- Y2Zn2Tl intermetallic [P4/mbm]: r²SCAN density ρ 7.457 g/cm3, average nearest-neighbor distance 2.787 Å, lattice parameter a 7.248 Å, c 4.349 Å, mean distance d_avg of the 4 nearest atoms from the Tl site 2.880 Å